- 1L-α-In<sub>2</sub>Se<sub>3</sub> (tetrahedral In down)/Ca<sub>2</sub>N: r2SCAN+rVV10 with HSE06 band edges (remark: the sheet didn't stay whole; this method failed a lab check: a barrier's change between two contacts, against spectra) n-type Schottky barrier 0.632 eV, p-type Schottky barrier 0.906 eV
- BeO(10-10) covered by Co<sub>2</sub>FeAl(100): r2SCAN+rVV10 with HSE06 band edges (remark: this method failed a lab check: a barrier's change between two metals on one substrate) n-type Schottky barrier 4.84 eV, p-type Schottky barrier 4.75 eV
- tetragonal BaTiO<sub>3</sub>(100) covered by IrO<sub>2</sub>(110): r2SCAN+rVV10 with HSE06 band edges (remark: this method failed a lab check: a barrier's change between two metals on one substrate) n-type Schottky barrier 1.26 eV, p-type Schottky barrier 2.02 eV
- hexagonal BN(0001) covered by Al(111): r2SCAN+rVV10 with HSE06 band edges (remark: this method failed a lab check: a barrier's change between two metals on one substrate) n-type Schottky barrier 2.62 eV, p-type Schottky barrier 2.89 eV
- cubic HfO<sub>2</sub>(111) covered by ScB<sub>2</sub>(0001), fit 2: r2SCAN+rVV10 with HSE06 band edges (remark: this method failed a lab check: a barrier's change between two metals on one substrate) n-type Schottky barrier 0.841 eV, p-type Schottky barrier 4.59 eV
- LaOS(111) covered by Al(110): r2SCAN+rVV10 with HSE06 band edges (remark: this method failed a lab check: a barrier's change between two metals on one substrate) n-type Schottky barrier 1.17 eV, p-type Schottky barrier 1.34 eV
- Ni(001) deposited on La<sub>2</sub>SiO<sub>5</sub>(100) (X1 oxyorthosilicate structure): r2SCAN+rVV10 with HSE06 band edges n-type Schottky barrier 2.55 eV
- monoclinic ZrO<sub>2</sub>(110) covered by TaN(11-20) (P-62m): r2SCAN+rVV10 with HSE06 band edges (remark: this method failed a lab check: a barrier's change between two metals on one substrate) n-type Schottky barrier 2.69 eV, p-type Schottky barrier 2.51 eV
- TaB<sub>2</sub>/InAs(110) Schottky junction: r2SCAN with HSE06 band edges (remark: this method failed a lab check: a barrier's change between two contacts on one III–V crystal; this method failed a lab check: a barrier's change between two nitrides or other such compounds on Si or Ge) n-type Schottky barrier -0.587 eV, p-type Schottky barrier 0.837 eV
- KF(100) covered by Ag(100): r2SCAN+rVV10 with HSE06 band edges (remark: this method failed a lab check: a barrier's change between two metals on one substrate) n-type Schottky barrier 3.53 eV, p-type Schottky barrier 4.87 eV
- P<sub>2</sub>Si<sub>2</sub>O<sub>9</sub> in contact with GaN: r2SCAN with hybrid band edges (remark: a learned potential made the glass; this method failed a lab check: barrier for electrons) conduction band discontinuity ΔE<sub>c</sub> (positive if higher in the insulator) 4.27 eV
- Ca<sub>2</sub>Si(001) covered by Y<sub>4</sub>C<sub>5</sub>(010): r2SCAN+rVV10 with HSE06 band edges (remark: this method failed a lab check: a barrier's change between two metals on one substrate) n-type Schottky barrier 0.597 eV, p-type Schottky barrier 0.0797 eV
- Mo(110) deposited on Mg<sub>2</sub>SiO<sub>4</sub>(100) (olivine structure): r2SCAN+rVV10 with HSE06 band edges n-type Schottky barrier 2.77 eV
- Pt(001) deposited on Nb<sub>2</sub>O<sub>5</sub>(100) (B-type pentoxide structure): r2SCAN+rVV10 with HSE06 band edges n-type Schottky barrier 0.760 eV
- MgO(100) covered by LaRh(010): r2SCAN+rVV10 with HSE06 band edges (remark: this method failed a lab check: a barrier's change between two metals on one substrate) n-type Schottky barrier 2.36 eV, p-type Schottky barrier 4.33 eV
- P63/mmc C(0001) on P4/nmm LaOCl(001): r2SCAN+rVV10 with HSE06 band edges (remark: this method failed a lab check: a barrier's change between two metals on one substrate) n-type Schottky barrier 1.86 eV, p-type Schottky barrier 3.75 eV